Simulation summary

tetragonal Heusler Rh2FeSn; revPBE; spin moment of Rh: 0.40 μB; spin moment of Fe: 3.21 μB